Computed values

Experimentally, BeSe (F-43m) at ambient pressure has a band gap of 4.0 eV. When B3 beryllium selenide (at 10 GPa) is calculated with HSE06, the calculated band gap is 3.27 eV.